Computed values

- Cu₀.₃₄Zr₀.₂₃P₀.₂₂Fe₀.₂₁ glass: r2SCAN meta-GGA (remark: a learned potential made the glass) phonon heat capacity C_v(500 K) in the harmonic approximation 0.396 J g⁻¹ K⁻¹, phonon heat capacity C_v(600 K) in the harmonic approximation 0.399 J g⁻¹ K⁻¹
- S₀.₃₈Ge₀.₂₃Sb₀.₂Te₀.₁₉ glass: r2SCAN+rVV10 (remark: a learned potential made the glass) phonon heat capacity C_v(100 K) in the harmonic approximation 0.212 J g⁻¹ K⁻¹, phonon heat capacity C_v(150 K) in the harmonic approximation 0.256 J g⁻¹ K⁻¹, phonon heat capacity C_v(200 K) in the harmonic approximation 0.279 J g⁻¹ K⁻¹, phonon heat capacity C_v(250 K) in the harmonic approximation 0.293 J g⁻¹ K⁻¹, phonon heat capacity C_v(300 K) in the harmonic approximation 0.301 J g⁻¹ K⁻¹, phonon heat capacity C_v(400 K) in the harmonic approximation 0.309 J g⁻¹ K⁻¹
- Se₀.₄₆S₀.₃₁Ge₀.₂₃ glass: r2SCAN+rVV10 (remark: a learned potential made the glass) phonon heat capacity C_v(100 K) in the harmonic approximation 0.239 J g⁻¹ K⁻¹, phonon heat capacity C_v(150 K) in the harmonic approximation 0.297 J g⁻¹ K⁻¹, phonon heat capacity C_v(200 K) in the harmonic approximation 0.331 J g⁻¹ K⁻¹, phonon heat capacity C_v(250 K) in the harmonic approximation 0.351 J g⁻¹ K⁻¹, phonon heat capacity C_v(300 K) in the harmonic approximation 0.363 J g⁻¹ K⁻¹, phonon heat capacity C_v(400 K) in the harmonic approximation 0.377 J g⁻¹ K⁻¹
- Se₀.₆₃Sb₀.₃₂Ag₀.₀₅ glass: r2SCAN+rVV10 (remark: a learned potential made the glass) phonon heat capacity C_v(100 K) in the harmonic approximation 0.205 J g⁻¹ K⁻¹, phonon heat capacity C_v(150 K) in the harmonic approximation 0.233 J g⁻¹ K⁻¹, phonon heat capacity C_v(200 K) in the harmonic approximation 0.246 J g⁻¹ K⁻¹, phonon heat capacity C_v(250 K) in the harmonic approximation 0.252 J g⁻¹ K⁻¹, phonon heat capacity C_v(300 K) in the harmonic approximation 0.256 J g⁻¹ K⁻¹, phonon heat capacity C_v(400 K) in the harmonic approximation 0.260 J g⁻¹ K⁻¹
- Hf₀.₄₈Ba₀.₄Ti₀.₁₂O₁.₆ glass: r2SCAN+rVV10 (remark: a learned potential made the glass) phonon heat capacity C_v(100 K) in the harmonic approximation 0.150 J g⁻¹ K⁻¹, phonon heat capacity C_v(150 K) in the harmonic approximation 0.207 J g⁻¹ K⁻¹, phonon heat capacity C_v(200 K) in the harmonic approximation 0.249 J g⁻¹ K⁻¹, phonon heat capacity C_v(250 K) in the harmonic approximation 0.279 J g⁻¹ K⁻¹, phonon heat capacity C_v(300 K) in the harmonic approximation 0.301 J g⁻¹ K⁻¹, phonon heat capacity C_v(400 K) in the harmonic approximation 0.329 J g⁻¹ K⁻¹
- Si₀.₇₂Zr₀.₂₃P₀.₀₅O₂.₀₂ glass: r2SCAN+rVV10 (remark: a learned potential made the glass) phonon heat capacity C_v(500 K) in the harmonic approximation 0.808 J g⁻¹ K⁻¹, phonon heat capacity C_v(600 K) in the harmonic approximation 0.856 J g⁻¹ K⁻¹
- amorphous Si77Ca23 oxynitride with 52% N: r2SCAN+rVV10 (remark: a learned potential made the glass) phonon heat capacity C_v(500 K) in the harmonic approximation 0.925 J g⁻¹ K⁻¹, phonon heat capacity C_v(600 K) in the harmonic approximation 0.983 J g⁻¹ K⁻¹
- silicon calcium magnesium boron oxynitride glass (Si₀.₆₁Ca₀.₁₅Mg₀.₁₃B₀.₁₁O₀.₇₄₈N₀.₆₁₂): r2SCAN+rVV10 (remark: a learned potential made the glass) phonon heat capacity C_v(100 K) in the harmonic approximation 0.246 J g⁻¹ K⁻¹, phonon heat capacity C_v(150 K) in the harmonic approximation 0.406 J g⁻¹ K⁻¹, phonon heat capacity C_v(200 K) in the harmonic approximation 0.541 J g⁻¹ K⁻¹, phonon heat capacity C_v(250 K) in the harmonic approximation 0.654 J g⁻¹ K⁻¹, phonon heat capacity C_v(300 K) in the harmonic approximation 0.747 J g⁻¹ K⁻¹, phonon heat capacity C_v(400 K) in the harmonic approximation 0.885 J g⁻¹ K⁻¹
- zirconium hafnium oxide glass (Hf/(Zr+Hf) = 0.42): r2SCAN+rVV10 (remark: a learned potential made the glass) phonon heat capacity C_v(100 K) in the harmonic approximation 0.142 J g⁻¹ K⁻¹, phonon heat capacity C_v(150 K) in the harmonic approximation 0.219 J g⁻¹ K⁻¹, phonon heat capacity C_v(200 K) in the harmonic approximation 0.279 J g⁻¹ K⁻¹, phonon heat capacity C_v(250 K) in the harmonic approximation 0.323 J g⁻¹ K⁻¹, phonon heat capacity C_v(300 K) in the harmonic approximation 0.356 J g⁻¹ K⁻¹, phonon heat capacity C_v(400 K) in the harmonic approximation 0.396 J g⁻¹ K⁻¹
- Co₀.₈₄Y₀.₁₆ glass: r2SCAN meta-GGA (remark: a learned potential made the glass) phonon heat capacity C_v(500 K) in the harmonic approximation 0.382 J g⁻¹ K⁻¹, phonon heat capacity C_v(600 K) in the harmonic approximation 0.385 J g⁻¹ K⁻¹
- Te₀.₅₃As₀.₃₉Ge₀.₀₈ glass: r2SCAN+rVV10 (remark: a learned potential made the glass) phonon heat capacity C_v(500 K) in the harmonic approximation 0.240 J g⁻¹ K⁻¹, phonon heat capacity C_v(600 K) in the harmonic approximation 0.241 J g⁻¹ K⁻¹
- Te₀.₅₃As₀.₃₅Sb₀.₁₂ glass: r2SCAN+rVV10 (remark: a learned potential made the glass) phonon heat capacity C_v(500 K) in the harmonic approximation 0.227 J g⁻¹ K⁻¹, phonon heat capacity C_v(600 K) in the harmonic approximation 0.228 J g⁻¹ K⁻¹
- HfGeOx glass (Hf:Ge = 92:8): r2SCAN+rVV10 (remark: a learned potential made the glass) phonon heat capacity C_v(100 K) in the harmonic approximation 0.118 J g⁻¹ K⁻¹, phonon heat capacity C_v(150 K) in the harmonic approximation 0.175 J g⁻¹ K⁻¹, phonon heat capacity C_v(200 K) in the harmonic approximation 0.220 J g⁻¹ K⁻¹, phonon heat capacity C_v(250 K) in the harmonic approximation 0.254 J g⁻¹ K⁻¹, phonon heat capacity C_v(300 K) in the harmonic approximation 0.279 J g⁻¹ K⁻¹, phonon heat capacity C_v(400 K) in the harmonic approximation 0.311 J g⁻¹ K⁻¹
- amorphous Si76Ga24 oxide: r2SCAN+rVV10 (remark: a learned potential made the glass) phonon heat capacity C_v(100 K) in the harmonic approximation 0.251 J g⁻¹ K⁻¹, phonon heat capacity C_v(150 K) in the harmonic approximation 0.382 J g⁻¹ K⁻¹, phonon heat capacity C_v(200 K) in the harmonic approximation 0.490 J g⁻¹ K⁻¹, phonon heat capacity C_v(250 K) in the harmonic approximation 0.580 J g⁻¹ K⁻¹, phonon heat capacity C_v(300 K) in the harmonic approximation 0.656 J g⁻¹ K⁻¹, phonon heat capacity C_v(400 K) in the harmonic approximation 0.769 J g⁻¹ K⁻¹
- As₀.₃₄S₀.₃₄Se₀.₃₂ glass: r2SCAN+rVV10 (remark: a learned potential made the glass) phonon heat capacity C_v(100 K) in the harmonic approximation 0.253 J g⁻¹ K⁻¹, phonon heat capacity C_v(150 K) in the harmonic approximation 0.311 J g⁻¹ K⁻¹, phonon heat capacity C_v(200 K) in the harmonic approximation 0.344 J g⁻¹ K⁻¹, phonon heat capacity C_v(250 K) in the harmonic approximation 0.363 J g⁻¹ K⁻¹, phonon heat capacity C_v(300 K) in the harmonic approximation 0.374 J g⁻¹ K⁻¹, phonon heat capacity C_v(400 K) in the harmonic approximation 0.387 J g⁻¹ K⁻¹
- Al₀.₄₂Te₀.₅₈O₁.₇₉ glass: r2SCAN+rVV10 (remark: a learned potential made the glass) phonon heat capacity C_v(500 K) in the harmonic approximation 0.535 J g⁻¹ K⁻¹, phonon heat capacity C_v(600 K) in the harmonic approximation 0.555 J g⁻¹ K⁻¹